monoclinic GaAl₄P₂N₃ (space group C2, monoclinic)
functional: PBEsol+D3(BJ)
remark: doubtful: it includes the strain energy of another functional's geometry
GaAl₄P₅–GaAl₄N₅ mixing energy (I4̄ endmembers as reference): 149.6 meV atom⁻¹